InGaZnO₄ (amorphous, low density, 5.53 g/cm³), O atom (bonded to 2 In and 1 Zn; 3.81 Å from the defect) at an O vacancy holding one H (charge -1; as H on metal; the missing O was bonded to 2 In, 1 Ga and 1 Zn; nearest metals Zn at 1.6 Å, In at 2.0 Å, In at 2.7 Å, Ga at 3.3 Å and Zn at 3.4 Å); r²SCAN (remark: not checked against measurements; a learned potential made the glass; metals trap two of the electrons, and in HSE06 such forms are almost never as stable as charge +1; includes a lasting rearrangement of the glass; without the cell's charged background, about 0.2 eV higher per unit of positive charge; with the core hole its sign may differ); initial-state O 1s binding-energy shift (relative to its element's mean in the defect-free film): -0.26 eV; initial-state O 1s binding-energy shift (relative to the same atom without the defect): -0.26 eV